Simulation summary

[DFT-LDA] C15 ScAl2 [Fd-3m], +3% biaxial strain in the (001) plane: electronic DOS in a window of about ±0.2 eV centered on the Fermi energy = 0.632 states/eV per atom, energy relative to the unstrained structure = 20.58 meV atom⁻¹, average in-plane stress (tensile positive) = 6.031 GPa
[DFT-LDA] ZnB4In [Pmmm]: electronic DOS in a window of about ±0.2 eV centered on the Fermi energy = 0.148 states/eV per atom
[DFT (PBEsol)] Ce2GaSb4As [I4mm], ε_biax = -3.6% in the (001) plane, all other strains zero (remark: doubtful): electronic DOS in a window of about ±0.2 eV centered on the Fermi energy = 0.819 states/eV per atom
[PBE+SOC] HgBiO2 [P6_3/mmc]: electronic DOS in a window of about ±0.2 eV centered on the Fermi energy = 0.565 states/eV per atom
[LDA (VWN)] MoGeSi [I4mm], biaxially strained by -1% in the (001) plane: electronic DOS in a window of about ±0.2 eV centered on the Fermi energy = 0.147 states/eV per atom
[DFT (PBE)] MgPb [P63/mmc]: electronic DOS in a window of about ±0.2 eV centered on the Fermi energy = 0.525 states/eV per atom, ⟨vF⟩ = 8.044 10⁵ m/s
[DFT (PBE)] PtCu5 [P2/m]: electronic DOS in a window of about ±0.2 eV centered on the Fermi energy = 0.317 states/eV per atom
[PW91] BiRuFe2O6 [R3], at 5 gigapascals (remark: not the ground state): electronic DOS in a window of about ±0.2 eV centered on the Fermi energy = 0.624 states/eV per atom, spin polarisation in the vicinity of the Fermi level = -60.27 %, highest spin magnetic moment among all atomic sites = 3.438 μ_B
[DFT (r2SCAN)] Mg3Hg3As2P [P-6] (remark: doubtful): electronic DOS in a window of about ±0.2 eV centered on the Fermi energy = 0.251 states/eV per atom
[DFT (PBEsol)] In4ISe2S [Cm], at 4 gigapascals: electronic DOS in a window of about ±0.2 eV centered on the Fermi energy = 0.392 states/eV per atom
[PBE+D3] InGaAsSb [P3m1]: electronic DOS in a window of about ±0.2 eV centered on the Fermi energy = 0.119 states/eV per atom
[DFT-LDA] Ru2RhNi [P3m1]: electronic DOS in a window of about ±0.2 eV centered on the Fermi energy = 1.279 states/eV per atom, ⟨vF⟩ = 3.210 10⁵ m/s
[DFT (PBE)] Ge3C [P6_3mc], ε_biax = +2.25% in the (0001) plane, all other strains zero: electronic DOS in a window of about ±0.2 eV centered on the Fermi energy = 0.143 states/eV per atom, energy relative to the unstrained structure = 9.467 meV atom⁻¹, average in-plane stress (tensile positive) = 3.934 GPa
[r²SCAN+rVV10] PbGe [F-43m]: electronic DOS in a window of about ±0.2 eV centered on the Fermi energy = 0.141 states/eV per atom
[rev-vdW-DF2] Hf2SSe2Te [P3m1], same cell size and shape as Mo2SSe2Te: electronic DOS in a window of about ±0.2 eV centered on the Fermi energy = 0.621 states/eV per atom
[DFT-LDA] rock-salt titanium mononitride [Fm-3m]: electronic DOS in a window of about ±0.2 eV centered on the Fermi energy = 0.406 states/eV per atom, ⟨vF⟩ = 7.255 10⁵ m/s
[DFT (PBEsol)] A15 Nb3Sb: electronic DOS in a window of about ±0.2 eV centered on the Fermi energy = 0.593 states/eV per atom
[PBE+SOC] NbWS4, two-dimensional crystal, same cell size and shape as NbWSe4: electronic DOS in a window of about ±0.2 eV centered on the Fermi energy = 0.389 states/eV per atom
[DFT-LDA] BaSrRu2O6 [Imm2], ε_biax = +2% in the (001) plane, all other strains zero (remark: doubtful): electronic DOS in a window of about ±0.2 eV centered on the Fermi energy = 0.664 states/eV per atom, highest spin magnetic moment among all atomic sites = 0.759 μ_B, energy relative to the unstrained structure = 11.63 meV atom⁻¹
[DFT-LDA] Ni6SbSe2 [I4mm], same cell size and shape as Ni6SbTe2: electronic DOS in a window of about ±0.2 eV centered on the Fermi energy = 0.841 states/eV per atom
[LAK] NbTa5IrPt [Pmm2], ε_biax = +2% in the (100) plane, all other strains zero: electronic DOS in a window of about ±0.2 eV centered on the Fermi energy = 0.713 states/eV per atom
[DFT-LDA] ZrTaSi2 [R-3m]: electronic DOS in a window of about ±0.2 eV centered on the Fermi energy = 0.572 states/eV per atom, ⟨vF⟩ = 4.296 10⁵ m/s
[DFT (PBE)] WIr3 [Pm-3m]: electronic DOS in a window of about ±0.2 eV centered on the Fermi energy = 0.704 states/eV per atom, ⟨vF⟩ = 4.569 10⁵ m/s
[DFT (r2SCAN)] RuPBr [P-6m2], at 0.5 gigapascals: electronic DOS in a window of about ±0.2 eV centered on the Fermi energy = 0.379 states/eV per atom, spin polarisation in the vicinity of the Fermi level = -14.08 %, highest spin magnetic moment among all atomic sites = 2.957 μ_B